DFT results

Crystal; Space group; Case; Theory; Result
CaRu2S5O; Cm; -2% uniaxial strain along [100]; PBEsol; "density of states within about 0.2 eV of the Fermi level 0.376 states/eV per atom; energy relative to the unstrained cell 2.017 meV/atom; uniaxial stress, positive in tension -1.906 GPa"
NbSn; I4/mmm, tetragonal; -; PBEsol; "density of states within about 0.2 eV of the Fermi level 0.746 states/eV per atom; mean Fermi velocity 3.630 10⁵ m/s"
V3Cr2C2N3; R3m, rhombohedral; -; PBEsol; "density of states within about 0.2 eV of the Fermi level 0.802 states/eV per atom; spin polarisation near the Fermi level 22.24 %; largest spin moment on one atom 2.073 μB"
Mn2IrCo2PdGa2; P-4m2, tetragonal; -; optB86b-vdW; "density of states within about 0.2 eV of the Fermi level 0.363 states/eV per atom; spin polarisation near the Fermi level 63.58 %; largest spin moment on one atom 3.257 μB"
Mo2W5; R-3m; on the lattice of Ta2W5; OFR2; density of states within about 0.2 eV of the Fermi level 0.490 states/eV per atom
PdCu2Cd2; R-3m; -; GAM; density of states within about 0.2 eV of the Fermi level 0.323 states/eV per atom
IrB2; Pmmn, orthorhombic; -; HSE06; density of states within about 0.2 eV of the Fermi level 0.219 states/eV per atom
rhombohedral perovskite LaNiO3; -; -; LAK; density of states within about 0.2 eV of the Fermi level 0.293 states/eV per atom
Co3AgCu4; Pmm2, orthorhombic; -; HSE06; "density of states within about 0.2 eV of the Fermi level 0.245 states/eV per atom; spin polarisation near the Fermi level -14.56 %; largest spin moment on one atom 2.084 μB"
GdScSi; I4/mmm, tetragonal; +4.5% (001) biaxial strain; PBEsol; "density of states within about 0.2 eV of the Fermi level 0.964 states/eV per atom; spin polarisation near the Fermi level 11.51 %; largest spin moment on one atom 6.970 μB; energy relative to the unstrained cell 39.72 meV/atom; mean in-plane stress, positive in tension 5.944 GPa"
simple hexagonal Si; -; -; PBEsol; "density of states within about 0.2 eV of the Fermi level 0.373 states/eV per atom; mean Fermi velocity 14.34 10⁵ m/s"
Ta6WSi; Pm-3, cubic; -; HSEsol; density of states within about 0.2 eV of the Fermi level 0.547 states/eV per atom
La4Au3Ag; Pmm2; -; vdW-DF2; density of states within about 0.2 eV of the Fermi level 0.960 states/eV per atom
Nb3Si2; P4/mbm, tetragonal; -1% (110) biaxial strain; LDA; density of states within about 0.2 eV of the Fermi level 0.705 states/eV per atom
CoPd2Pt4; R3m, rhombohedral; -; SOGGA; "density of states within about 0.2 eV of the Fermi level 1.431 states/eV per atom; spin polarisation near the Fermi level -12.76 %; largest spin moment on one atom 1.987 μB"
Lu3PdNi2; P4/mmm, tetragonal; -; MS0; density of states within about 0.2 eV of the Fermi level 0.591 states/eV per atom